First-principles data

tetragonal Cr8F48Hf7Sn [I4/mmm] by r2SCAN+U -> ΔH_f -3.4 eV atom⁻¹
In5Bi2 [C2/m] by r2SCAN -> volume 30 Å³ per atom
tetragonal GdVO4 (gadolinium vanadate) [I41/amd], neutral oxygen vacancy defect (Va_{O}) by r2SCAN+U -> M_tot(with vacancy) − M_tot(pristine) 0.00 μB
orthorhombic Ba2Se3Zn [Pnma] by the study of doping limits (r2SCAN+rVV10, against HSE06's band edges) -> E_CBM − E_pin for n-type doping 0.32 eV, p-type doping limit above the VBM -0.14 eV, larger of the n-type and p-type doping limits 0.32 eV
Ruddlesden-Popper Ba3S7Zr2 [I4/mmm] by r2SCAN -> ΔH_f -2.2 eV atom⁻¹
BaIr2Zn2 [I4/mmm] by r2SCAN -> shear modulus 43 GPa, elastic modulus (E) 114 GPa
NiV2O6 [P-1] by r2SCAN+U -> O vacancy formation energy E_vac at the surface 1.99 eV
YZr3N4 [Pm-3m], (100) surface by RPBE -> H adsorption energy (RPBE) -0.32 eV, *OH adsorption energy ΔE from RPBE -1.50 eV, H adsorption energy minus OH adsorption energy (RPBE) 1.18 eV
hexagonal LaPdTl [P-62m], (11-21) facet by r2SCAN -> surface energy 0.9 J m-2
monoclinic BiO4Sc [P2/c], (101) facet by r2SCAN -> E_vac − E_VBM 6.0 eV
alpha-strontium orthophosphate by r2SCAN+rVV10 -> magnetic moment per atom 0.0 μB/atom
Sc2Hf2N3 [C2/m], (001) surface by BEEF-vdW, on RPBE's structures -> BEEF-vdW hydrogen adsorption energy E_ads -1.23 eV